β-Si3N4(0001) with 6.0 NH2 and 6.0 NH per nm², gain peak (mostly the C-H stretch of CH3 bonded to N) in the infrared difference spectrum (after less before, reacting groups only, field normal to the surface, 20 cm-1 line width) of the step N-H* + SiMe2(NMe2)2 → N-SiMe2(NMe2)* + HNMe2, 1.5 nm² cell
functional: r2SCAN+rVV10
remark: such values missed their lab check in r2SCAN+rVV10; the product may have lower forms
harmonic frequency: 2924 cm-1

otherwise H-covered Si(110), band of the bend of SiH bonded to three Si (4 modes per cell) at the reacting site before the step SiH3* → SiH* + H2(g) (at two bonded surface atoms (Ge-SiH3 and Ge-H)), 1.3 nm² cell
functional: PBEsol
intensity-weighted band centre (harmonic): 589 cm-1

SiO2(101) (α-cristobalite, 4.9 single silanols/nm²), band of the Si-O stretch of OH bonded to Si (mixed with the motion of the slab's own bonds; one mode per cell) at the reacting site after the step Mo(CO)6 → Mo(CO)5* + CO, 1.6 nm² surface cell
functional: rev-vdW-DF2
remark: such values missed their lab check in r2SCAN+rVV10; the product may have lower forms
harmonic frequency: 936 cm-1

m-hafnium dioxide, complex formed by carbon substituting for oxygen and carbon substituting for oxygen, charge -1, at a 4-fold site of O and a 3-fold site of O, C1 symmetry, local vibrational mode: the only one, mainly a stretch of C-C
functional: RPBE at r2SCAN's lattice
remark: its lab check passed, but had no case like this
harmonic vibrational frequency: 1082 cm-1

hydroxylated α-Al2O3(0001), with 15.3 bridging OH per nm², loss peak (mostly the O-H stretch of OH bonded to two Al; the higher in wavenumber of 2 such) in the infrared difference spectrum (after less before, reacting groups only, field normal to the surface, 20 cm-1 line width) of the step O-H* + MoCl5 → O-MoCl4* + HCl, 1.4 nm² cell
functional: r2SCAN+rVV10
remark: such values missed their lab check in r2SCAN+rVV10; the product may have lower forms
harmonic frequency: 3864 cm-1

zinc-blende SiGe in F-43m, interstitial O, an ordered alloy, charge 0, Cs symmetry, local vibrational mode: the 2nd highest of 2
functional: RPBE at r2SCAN's lattice
harmonic vibrational frequency (64-site supercell, single k-point): 478 cm-1

gaseous AlF2Cl⁻, doublet, anion of: chlorodifluoroaluminium
functional: ωB97X-D3(BJ)
harmonic vibrational frequency of mode 1 of 6 (ascending order): 165 cm-1
harmonic vibrational frequency of mode 2 of 6 (ascending order): 203 cm-1
harmonic vibrational frequency of mode 3 of 6 (ascending order): 279 cm-1
harmonic vibrational frequency of mode 4 of 6 (ascending order): 413 cm-1
harmonic vibrational frequency of mode 5 of 6 (ascending order): 678 cm-1
harmonic vibrational frequency of mode 6 of 6 (ascending order): 755 cm-1

4H-SiC(000-1) with each surface C atom singly terminated by hydrogen, band of the bend of CH bonded to three Si (mixed with the antisymmetric Si-C stretch of CH bonded to three Si; 11 modes per cell), 1.0 nm² surface cell
functional: PBEsol
intensity-weighted band centre (harmonic): 845 cm-1

gaseous NiOI⁺, singlet, rearranged, cation of: iodooxonickel
functional: ωB97X-D3(BJ)
remark: lacks the spin-orbit correction
harmonic vibrational frequency of mode 1 of 3 (ascending order): 146 cm-1
harmonic vibrational frequency of mode 2 of 3 (ascending order): 455 cm-1
harmonic vibrational frequency of mode 3 of 3 (ascending order): 672 cm-1

hafnium zirconate in #7, nitrogen interstitial defect, polar orthorhombic phase, Hf and Zr in alternate (001) planes, charge +3, C1 symmetry, local vibrational mode: the highest of 2
functional: RPBE at r2SCAN's lattice
remark: its lab check passed, but had no case like this
harmonic vibrational frequency: 986 cm-1

Ge(100)-(2×1), with one OH and one H on each dimer, and every OH on the same side of the row, band of the rock of CH3 bonded to N (the lower in wavenumber of 2 such; 3 modes per cell) at the reacting site after the step O-H* + Hf(NEtMe)4 → O-Hf(NEtMe)3* + HNEtMe, 1.3 nm² cell
functional: r2SCAN+rVV10
remark: the product may have lower forms
intensity-weighted band centre (harmonic): 1125 cm-1
harmonic frequency of the deuterated isotopologue (D replacing H): 901 cm-1